Simulation summary

Calculations on an Al atom (bonded to 4 O at 1.84 to 1.87 Å; 1.7 Å from the defect's centre; 2.7 Å into the amorphous Al2O3 from the interface) at an O vacancy (charge 0; 1.1 Å into the amorphous Al2O3 from the interface) in a stack of all-amorphous ZrO₂-on-Al₂O₃ stack with HSE (remark: one small model of the interface) yield a ground-state IAO charge of Al of 1.01 e.